Calculated properties

PBE predicts that NaGeNO in #29 (remark: doubtful) has a hole mass (harmonic mean over directions) of 3.040 m_e.